First-principles data

With DFT (PBEsol), we obtain for Cu (fcc) sigma-3 (112)[1-10] symmetric tilt grain boundary containing Au (one solute atom per 0.63 nm²) (remark: the same calculation in r2SCAN missed its lab check) an E_seg at the most favorable segregation site, relative to a substitutional site in bulk Cu (negative if bound) of -0.23 eV.